Calculated properties

At the r2SCAN level, Rh2HfY (P4/mmm, No. 123) shows an interband contribution to ε2 at 0.5 eV of 49, an interband contribution to ε2 at 0.75 eV of 28, an interband contribution to ε2 at 1 eV of 20, an interband contribution to ε2 at 1.25 eV of 16, an interband contribution to ε2 at 1.5 eV of 15 and an interband contribution to ε2 at 2 eV of 9.9.
At the r2SCAN level, Pt2IrSc5 (Pbam, No. 55) shows an interband contribution to ε2 at 3 eV of 13 and an interband contribution to ε2 at 5 eV of 9.3.
According to r2SCAN, BaPtAgSn2 (P4/nmm) has an interband contribution to ε2 at 3 eV of 5.9 and an interband contribution to ε2 at 5 eV of 6.9.
According to r2SCAN, Cu4NiSc5 (P4/mmm, No. 123) has an interband contribution to ε2 at 0.5 eV of 74, an interband contribution to ε2 at 0.75 eV of 26, an interband contribution to ε2 at 1 eV of 10, an interband contribution to ε2 at 1.25 eV of 6.1, an interband contribution to ε2 at 1.5 eV of 5.5 and an interband contribution to ε2 at 2 eV of 6.1.
According to r2SCAN, Pt5Cu2Ga (Pbam) has an interband contribution to ε2 at 0.5 eV of 120, an interband contribution to ε2 at 0.75 eV of 90, an interband contribution to ε2 at 1 eV of 64, an interband contribution to ε2 at 1.25 eV of 43, an interband contribution to ε2 at 1.5 eV of 33 and an interband contribution to ε2 at 2 eV of 20.
At the r2SCAN+rVV10 level, Au4Ba3Sb4 (C2/m, No. 12) shows an interband contribution to ε2 at 0.5 eV of 21, an interband contribution to ε2 at 0.75 eV of 15, an interband contribution to ε2 at 1 eV of 19, an interband contribution to ε2 at 1.25 eV of 19, an interband contribution to ε2 at 1.5 eV of 21 and an interband contribution to ε2 at 2 eV of 16.
At the r2SCAN level, Al12Zn3Mg (P4/mmm, No. 123) shows an interband contribution to ε2 at 0.5 eV of 128, an interband contribution to ε2 at 0.75 eV of 73, an interband contribution to ε2 at 1 eV of 31, an interband contribution to ε2 at 1.25 eV of 21, an interband contribution to ε2 at 1.5 eV of 21 and an interband contribution to ε2 at 2 eV of 37.
At the r2SCAN level, Pd5Mg6Sb (Immm, No. 71) shows an interband contribution to ε2 at 0.5 eV of 115, an interband contribution to ε2 at 0.75 eV of 60, an interband contribution to ε2 at 1 eV of 37, an interband contribution to ε2 at 1.25 eV of 21, an interband contribution to ε2 at 1.5 eV of 18 and an interband contribution to ε2 at 2 eV of 15.
At the r2SCAN level, Pt8MgCa3 (R3m, No. 160) shows an interband contribution to ε2 at 3 eV of 11 and an interband contribution to ε2 at 5 eV of 6.0.
According to r2SCAN, Ir2Zn6Ga (C2/m) has an interband contribution to ε2 at 3 eV of 16 and an interband contribution to ε2 at 5 eV of 11.
According to r2SCAN, FePtP (P4/nmm) has an interband contribution to ε2 at 3 eV of 12 and an interband contribution to ε2 at 5 eV of 11.
At the r2SCAN level, TaCoPd (Cmcm) shows an interband contribution to ε2 at 3 eV of 23 and an interband contribution to ε2 at 5 eV of 12.
At the r2SCAN level, GaMoTi3 (Cmcm, No. 63) shows an interband contribution to ε2 at 3 eV of 20 and an interband contribution to ε2 at 5 eV of 9.7.
At the r2SCAN level, Sc6CO2N3 (C2/m) shows an interband contribution to ε2 at 0.5 eV of 5.3, an interband contribution to ε2 at 0.75 eV of 1.4, an interband contribution to ε2 at 1 eV of 0.61, an interband contribution to ε2 at 1.25 eV of 0.33, an interband contribution to ε2 at 1.5 eV of 0.20 and an interband contribution to ε2 at 2 eV of 1.6.
At the r2SCAN level, Zn2Pt3Ti (P-3m1, No. 164) shows an interband contribution to ε2 at 3 eV of 14 and an interband contribution to ε2 at 5 eV of 8.5.
According to r2SCAN, AgHf2N (Cmcm, No. 63) has an interband contribution to ε2 at 0.5 eV of 42, an interband contribution to ε2 at 0.75 eV of 34, an interband contribution to ε2 at 1 eV of 30, an interband contribution to ε2 at 1.25 eV of 27, an interband contribution to ε2 at 1.5 eV of 29 and an interband contribution to ε2 at 2 eV of 22.